DFT results

At the DFT-r2SCAN level, Ru₂YGe₂B (space group P4/mmm) shows an unsigned quadrupole coupling constant (QCC) of B of 1.45 MHz and a highest B NQR frequency of 0.724 MHz.
At the r2SCAN+U level, Co₂CsF₆ (space group I4₁/amd) shows an unsigned quadrupole coupling constant (QCC) of Co of 117 MHz and a highest Co NQR frequency of 24.0 MHz.
According to DFT-r2SCAN, Hf3Co2RhGa3 (space group P-62m) has an unsigned quadrupole coupling constant (QCC) of Co of 83.9 MHz, a highest Co NQR frequency of 18.0 MHz, a main component Vzz of the EFG tensor at Rh of 10.9 ×10²¹ V/m², an EFG asymmetry (Rh) of 0.00, a main component Vzz of the EFG tensor at Ga of 4.94 ×10²¹ V/m² and an EFG asymmetry (Ga) of 0.25.
According to DFT-r2SCAN, Ru₂EuP₂ (space group I4/mmm) has an unsigned quadrupole coupling constant (QCC) of Ru of 50.7 MHz, a highest Ru NQR frequency of 15.2 MHz, a main component Vzz of the EFG tensor at P of 1.21 ×10²¹ V/m² and an EFG asymmetry (P) of 0.00.
At the r2SCAN+rVV10 level, Ca(N2H4)2(BH4)2 (space group C2/m) shows an unsigned quadrupole coupling constant (QCC) of B of 0.290 MHz, a highest B NQR frequency of 0.165 MHz, a main component Vzz of the EFG tensor at N of -10.3 ×10²¹ V/m², an EFG asymmetry (N) of 0.81, an unsigned quadrupole coupling constant (QCC) of N of 5.08 MHz and a highest N NQR frequency of 4.83 MHz.
According to r2SCAN+rVV10, Bi₂ZnK₄ (space group C222₁) has an unsigned quadrupole coupling constant (QCC) of Bi of 269 MHz and a highest Bi NQR frequency of 44.6 MHz.
At the DFT-r2SCAN level, CoHf₂Ge (space group Amm2) shows an unsigned quadrupole coupling constant (QCC) of Ge of 1.98 MHz and a highest Ge NQR frequency of 0.328 MHz.
According to DFT-r2SCAN, LaSc2Rh (space group P4/mmm) has an unsigned quadrupole coupling constant (QCC) of Sc of 1.51 MHz, a highest Sc NQR frequency of 0.323 MHz, a main component Vzz of the EFG tensor at Rh of 0.34 ×10²¹ V/m² and an EFG asymmetry (Rh) of 0.00.
At the DFT-r2SCAN level, columbite-type magnesium metavanadate (space group Pbcn) shows an unsigned quadrupole coupling constant (QCC) of V of 5.67 MHz and a highest V NQR frequency of 1.19 MHz.
At the r2SCAN+U level, MnZnSiO₄ (space group Cmcm) shows an unsigned quadrupole coupling constant (QCC) of Mn of 18.7 MHz, a highest Mn NQR frequency of 5.37 MHz, a main component Vzz of the EFG tensor at Si of 1.19 ×10²¹ V/m² and an EFG asymmetry (Si) of 0.39.
At the DFT-r2SCAN level, Pt₂PdMn (space group I4/mmm) shows an unsigned quadrupole coupling constant (QCC) of Pd of 55.7 MHz and a highest Pd NQR frequency of 16.7 MHz.
According to r2SCAN+rVV10, TaTiTe₄ (space group C2/m) has an unsigned quadrupole coupling constant (QCC) of Ta of 1358 MHz and a highest Ta NQR frequency of 290 MHz.
According to r2SCAN+rVV10, CuTe₂Cl (space group P2₁/c) has an unsigned quadrupole coupling constant (QCC) of Cl of 12.0 MHz and a highest Cl NQR frequency of 6.84 MHz.
At the r2SCAN+U+rVV10 level, TiInCs₂Cl₆ (space group Immm) shows an unsigned quadrupole coupling constant (QCC) of In of 10.7 MHz, a highest In NQR frequency of 1.77 MHz, a main component Vzz of the EFG tensor at Ti of 8.68 ×10²¹ V/m², an EFG asymmetry (Ti) of 0.08, an unsigned quadrupole coupling constant (QCC) of Ti of 51.9 MHz and a highest Ti NQR frequency of 11.1 MHz.
At the DFT-r2SCAN level, CoLiAs (space group P4/nmm) shows an unsigned quadrupole coupling constant (QCC) of Co of 10.0 MHz, a highest Co NQR frequency of 2.06 MHz, a main component Vzz of the EFG tensor at As of -3.84 ×10²¹ V/m², an EFG asymmetry (As) of 0.32, an unsigned quadrupole coupling constant (QCC) of As of 28.9 MHz and a highest As NQR frequency of 14.7 MHz.
According to r2SCAN+U, TiLiO₂ (space group Fddd) has an unsigned quadrupole coupling constant (QCC) of Ti of 41.6 MHz, a highest Ti NQR frequency of 8.77 MHz, a main component Vzz of the EFG tensor at O of -1.79 ×10²¹ V/m², an EFG asymmetry (O) of 0.44, an unsigned quadrupole coupling constant (QCC) of O of 1.11 MHz and a highest O NQR frequency of 0.320 MHz.
According to DFT-r2SCAN, AlCrVC (space group P-3m1) has an unsigned quadrupole coupling constant (QCC) of Cr of 2.20 MHz, a highest Cr NQR frequency of 1.14 MHz, a main component Vzz of the EFG tensor at Al of -3.35 ×10²¹ V/m², an EFG asymmetry (Al) of 0.02, an unsigned quadrupole coupling constant (QCC) of Al of 11.9 MHz and a highest Al NQR frequency of 3.57 MHz.
At the r2SCAN+rVV10 level, In₂RbCsI₆ (space group R3) shows an unsigned quadrupole coupling constant (QCC) of Rb of 3.88 MHz and a highest Rb NQR frequency of 1.94 MHz.
At the DFT-r2SCAN level, Ti2Co2Pt (space group P4/mbm) shows an unsigned quadrupole coupling constant (QCC) of Co of 21.6 MHz and a highest Co NQR frequency of 4.62 MHz.
At the r2SCAN+U level, BiCoPtO6 (space group P-31c) shows an unsigned quadrupole coupling constant (QCC) of Co of 1.70 MHz, a highest Co NQR frequency of 0.364 MHz, a main component Vzz of the EFG tensor at O of -13.0 ×10²¹ V/m², an EFG asymmetry (O) of 0.54, an unsigned quadrupole coupling constant (QCC) of O of 8.04 MHz and a highest O NQR frequency of 2.30 MHz.
According to DFT-r2SCAN, InRhSr₂N (space group P4/mmm) has an unsigned quadrupole coupling constant (QCC) of N of 1.96 MHz and a highest N NQR frequency of 1.47 MHz.
At the DFT-r2SCAN level, ScLiOS (space group P2₁/c) shows an unsigned quadrupole coupling constant (QCC) of Sc of 26.8 MHz, a highest Sc NQR frequency of 5.39 MHz, a main component Vzz of the EFG tensor at O of -0.67 ×10²¹ V/m², an EFG asymmetry (O) of 0.91, an unsigned quadrupole coupling constant (QCC) of O of 0.417 MHz and a highest O NQR frequency of 0.112 MHz.
According to r2SCAN+rVV10, CuSe₆Br₂ (space group P-1) has an unsigned quadrupole coupling constant (QCC) of Br of 180 MHz and a highest Br NQR frequency of 90.5 MHz.
According to DFT-r2SCAN, Th2Ru2Tl (space group Cmmm) has an unsigned quadrupole coupling constant (QCC) of Ru of 146 MHz, a highest Ru NQR frequency of 43.3 MHz, a main component Vzz of the EFG tensor at Tl of -54.4 ×10²¹ V/m² and an EFG asymmetry (Tl) of 0.13.
At the DFT-r2SCAN level, Ti2MnPdPt2Al2 (space group P-4m2) shows an unsigned quadrupole coupling constant (QCC) of Mn of 1.30 MHz, a highest Mn NQR frequency of 0.390 MHz, a main component Vzz of the EFG tensor at Pd of 1.26 ×10²¹ V/m², an EFG asymmetry (Pd) of 0.00, an unsigned quadrupole coupling constant (QCC) of Pd of 20.0 MHz and a highest Pd NQR frequency of 6.01 MHz.
According to r2SCAN+U, VMgAgCl₆ (space group P-31c) has an unsigned quadrupole coupling constant (QCC) of Cl of 18.2 MHz and a highest Cl NQR frequency of 10.0 MHz.
At the r2SCAN+rVV10 level, AgRbCsCl₃ (space group P2₁/m) shows an unsigned quadrupole coupling constant (QCC) of Rb of 5.50 MHz, a highest Rb NQR frequency of 2.77 MHz, a main component Vzz of the EFG tensor at Ag of -3.67 ×10²¹ V/m² and an EFG asymmetry (Ag) of 0.68.
At the DFT-r2SCAN level, ZnTi (space group Pmma) shows an unsigned quadrupole coupling constant (QCC) of Zn of 6.04 MHz and a highest Zn NQR frequency of 1.72 MHz.
According to r2SCAN+rVV10, CeHICl (space group P63mc) has an unsigned quadrupole coupling constant (QCC) of I of 113 MHz, a highest I NQR frequency of 34.0 MHz, a main component Vzz of the EFG tensor at Cl of -0.23 ×10²¹ V/m², an EFG asymmetry (Cl) of 0.76, an unsigned quadrupole coupling constant (QCC) of Cl of 0.457 MHz and a highest Cl NQR frequency of 0.250 MHz.
At the r2SCAN+rVV10 level, NbCuCs₂S₄ (space group Fddd) shows an unsigned quadrupole coupling constant (QCC) of Cu of 7.49 MHz, a highest Cu NQR frequency of 3.84 MHz, a main component Vzz of the EFG tensor at Nb of -4.91 ×10²¹ V/m², an EFG asymmetry (Nb) of 0.32, an unsigned quadrupole coupling constant (QCC) of Nb of 38.0 MHz and a highest Nb NQR frequency of 6.28 MHz.
At the DFT-r2SCAN level, TiCr₂Li₃Se₆ (space group C2/m) shows an unsigned quadrupole coupling constant (QCC) of Ti of 39.7 MHz and a highest Ti NQR frequency of 8.50 MHz.
According to r2SCAN+U, TiMnO₄ (space group Cccm) has an unsigned quadrupole coupling constant (QCC) of Ti of 26.9 MHz and a highest Ti NQR frequency of 5.51 MHz.